DFT results

Calculations on amorphous Ge44S56 with r2SCAN+rVV10 (remark: a learned potential made the glass; this method failed its lab check; its conductivities tend to be low) yield an AF thermal conductivity at 300 K of 0.244 W/(m K) and a thermal diffusivity coefficient at 300 K of 0.164 mm²/s.
With r2SCAN+rVV10, we obtain for melt-quenched amorphous HfO2-SiO2-ZrO2 (molar ratio 47:31:22) (remark: a learned potential made the glass; this method failed its lab check; its conductivities tend to be low) an AF thermal conductivity at 300 K of 0.732 W/(m K) and a thermal diffusivity coefficient at 300 K of 0.318 mm²/s.
With r2SCAN+rVV10, we obtain for amorphous Zn46Mg28Hf21In5 oxide (remark: a learned potential made the glass; this method failed its lab check; its conductivities tend to be low) an AF thermal conductivity at 300 K of 0.789 W/(m K) and a thermal diffusivity coefficient at 300 K of 0.299 mm²/s.
Calculations on melt-quenched amorphous Se46Si28Sb14Ge12 with r2SCAN+rVV10 (remark: a learned potential made the glass; this method failed its lab check; its conductivities tend to be low) yield an AF thermal conductivity at 300 K of 0.159 W/(m K) and a thermal diffusivity coefficient at 300 K of 0.121 mm²/s.
With r2SCAN+rVV10, we obtain for melt-quenched amorphous HfO2–SrO (58 mol% HfO2, 42 mol% SrO) (remark: a learned potential made the glass; this method failed its lab check; its conductivities tend to be low) an AF thermal conductivity at 300 K of 0.665 W/(m K) and a thermal diffusivity coefficient at 300 K of 0.300 mm²/s.
With r2SCAN+rVV10, we obtain for melt-quenched amorphous Te57Sb37Ge6 (remark: a learned potential made the glass; this method failed its lab check; its conductivities tend to be low) an AF thermal conductivity at 300 K of 0.159 W/(m K) and a thermal diffusivity coefficient at 300 K of 0.137 mm²/s.
With r2SCAN+rVV10, we obtain for melt-quenched amorphous H18Si82 (2.229 g/cc) (remark: a learned potential made the glass; this method failed its lab check; its conductivities tend to be low) an AF thermal conductivity at 300 K of 0.646 W/(m K) and a thermal diffusivity coefficient at 300 K of 0.373 mm²/s.